Calculated properties

bare Ru(0001) versus methylated amorphous SiO2 (a model of SiOCH), with 2.8 Si-CH3 and 1.4 OH per nm², initial uptake of tricarbonyl(trimethylenemethane)ruthenium after the inhibitor thiophene (100 Pa; a full layer wherever it stays), precursor at 10 Pa by transition-state theory on optB88-vdW//r2SCAN+rVV10 (no better than guessing on published processes) (remark: r2SCAN+rVV10 missed its lab check on sticking probabilities; first steps on ideal surfaces, not a film's selectivity; one patch of a glass that a learned potential made; the limits are for a further step that takes 1 s or no time; the slab may have a lower form; this approach missed its lab check on selectivity; uptake on Ru(0001) may be too high; uptake on SiOCH may be too low) → lower estimate of log10 of the relative uptake rate, Ru(0001) vs. SiOCH, at T = 250 °C 3.3, lower estimate of log10 of the relative uptake rate, Ru(0001) vs. SiOCH, at T = 350 °C 1.1, upper bound on log10 of the uptake-rate ratio, Ru(0001) to SiOCH, at 250 °C 4.9, upper bound on log10 of the uptake-rate ratio, Ru(0001) to SiOCH, at 350 °C 6.3